- GeSi6C (P3m1): HSE12s calculated energy gap 0.00 eV
- strontium scandate (P21/m): AM05 calculated energy gap 3.93 eV
- ZrHfCa2SbP3 (Pm), (001) in-plane biaxial strain of +1%: HSE06 calculated energy gap 0.00 eV
- GeSi2 (P-3m1), (0001) in-plane biaxial strain of +0.5%: GLLB-SC calculated energy gap 0.95 eV
- cadmium diarsenide (I4122), -1.6% [001] uniaxial strain: HSE06 calculated energy gap 0.90 eV; vs lab value: unstrained CdAs2 (tetragonal, I4122): band gap = 1.0 eV
- Al2ScYN4 (C2/m): LDA (VWN) calculated energy gap 0.65 eV
- AlBN2 (Pmc21), (100) biaxial strain, ε_∥ = -3.6%, ε_⊥ = 0: GLLB-SC calculated energy gap 7.24 eV
- In3Sc2La (P4/mmm): r2SCAN+SOC calculated energy gap 0.00 eV
- CuKO (I4/mmm): vdW-DF-cx calculated energy gap 1.21 eV
- Ga2Cd3 (P-3m1), at the lattice parameters of Ag3Ga2: HISS+SOC calculated energy gap 0.00 eV
- V2TiCN2 (I4mm): HSE03 calculated energy gap 0.00 eV
- Cs2H2S (I4/mmm): HSE06 calculated energy gap 3.45 eV
- NaAs3 (R-3m): PBEsol calculated energy gap 0.00 eV
- Pb3BaS4 (Cmmm): HSE06 calculated energy gap 1.42 eV
- NbTaK2O6 (R3m): DD-r2SCANH calculated energy gap 3.82 eV; vs lab value: KTa0.5Nb0.5O3 (alloy): band gap = 3.6 eV
- NbTaHfC3 (Imm2), -1.5% [100] uniaxial strain: HSE06 calculated energy gap 0.00 eV